Computed values

According to DFT (r2SCAN), F trapped at a vacancy of N in Ta4N3 [I4/mmm] (the lowest of the inequivalent N sites, F next to 5 Ta and 4 N) has a shortest F-Ta interatomic distance of 2.06 Å, a shortest F-N interatomic distance of 2.62 Å and an off-center displacement of F from the vacancy at the nearest ideal N site of 0.64 Å.